crystal  space group  method  result
CrZrVO6  P42nm  r2SCAN+U shifted to the HSE06 gap  calculated offset of the absorption onset above the band gap 0.21 eV; threshold energy for direct absorption of 10 per micrometer 2.58 eV; direct-transition absorption coefficient α(589 nm) 0.00 per μm; photovoltaic efficiency limit of a 0.5 μm film from direct optical transitions 15.6 %
Mn₂FeO₄  C2/m, #12  HSE  calculated band gap 0.00 eV
Na₂FeTcF₈  Cmmm, #65  r2SCAN+U  mean net atomic charge of Na from Bader analysis 0.91 e; mean net atomic charge of Fe from Bader analysis 1.58 e; mean net atomic charge of Tc from Bader analysis 2.42 e; mean net atomic charge of F from Bader analysis -0.73 e
Ag₃SnSe₂S₂  C2, #5  r2SCAN+rVV10  46 component of the elastic stiffness tensor in Voigt notation -0.5 GPa